ωB97X-D3(BJ) predicts that gaseous WF(OH)⁻ (quartet, anion of: fluoro(hydroxo)tungsten) has a zero-point energy correction of 0.359 eV.

ωB97X-D3(BJ) gives gaseous CuH(acac)⁺ (singlet, rearranged, cation of: (acetylacetonato)hydridocopper) a zero-point energy correction of 3.403 eV.

ωB97X-D3(BJ) predicts that gaseous AlOI⁺ (doublet, cation of: iodooxoaluminium) has a zero-point energy correction of 0.097 eV.

ωB97X-D3(BJ) predicts that gaseous W(OMe)2⁺ (quartet, cation of: dimethoxotungsten) has a zero-point energy correction of 2.309 eV.